fluorinated α-Al₂O₃(0001), θ(F) = 10.2 nm⁻², reaction Al(en)* + 3 F* → Al vacancy + AlF3(en)(g) (en = ethylenediamine) at a top Al atom (originally bonded to 3 F and 3 O), rebuilt surface structure, A_cell = 1.37 nm²
functional: HSE06-D3(BJ)//r²SCAN+rVV10
remark: not checked against measurements; a state may be metastable; the surface has many rebuilt forms, and lower ones may exist
desorption energy (E_des) of the etch product: 5.83 eV

HfF₄(100) with one added HfF₄ unit, reaction Hf(OCH3)4* → Hf(OCH3)4(g) at the added Hf atom (originally bonded to 6 F), surface area of 1.52 nm² per cell
functional: r²SCAN+rVV10
remark: not checked against measurements
desorption energy (E_des) of the etch product: 3.39 eV

α-AlF₃(011̄2) at the hexacoordinated surface site, reaction Al(N2H4)2* + 3 F* → Al vacancy + AlF3(N2H4)2(g) at a top Al atom (originally bonded to 6 F), surface area of 1.92 nm² per cell
functional: HSE06-D3(BJ)//r²SCAN+rVV10
remark: not checked against measurements; a state may be metastable
desorption energy (E_des) of the etch product: 4.95 eV

fluorinated monoclinic ZrO2(-111), with 18.0 F per nm², reaction Zr(NMe2)2* + 2 F* → Zr vacancy + ZrF2(NMe2)2(g) at a top Zr atom (originally bonded to 6 F; already out on the surface, 6.4 Å from its lattice site), in a rebuilt form of the surface, 1.33 nm² cell
functional: ωB97M-V//r²SCAN+rVV10
remark: not checked against measurements; includes a rearrangement of the surface; the surface has many rebuilt forms, and lower ones may exist; the surface is metastable, as it has a lower form
desorption energy (E_des) of the etch product: 3.23 eV

ScF₃ (100) facet at its site of sixfold coordination, reaction Sc(NH3)* + 3 F* → Sc vacancy + ScF3(NH3)(g) at a top Sc atom (originally bonded to 6 F), surface area of 1.62 nm² per cell
functional: RPBE//r²SCAN+rVV10
remark: not checked against measurements; a state may be metastable; includes a rearrangement of the surface; the vacancy's form may be peculiar to r2SCAN+rVV10
desorption energy (E_des) of the etch product: 3.75 eV

CoCl2(10-14) with one added CoCl2 unit, reaction Co(PEt3)* + 2 Cl* → CoCl2(PEt3)(g) at the added Co atom (originally bonded to 4 Cl), 1.49 nm² cell
functional: HSE06-D3(BJ)//r²SCAN+rVV10
remark: not checked against measurements; another spin state is close in energy
desorption energy (E_des) of the etch product: 2.16 eV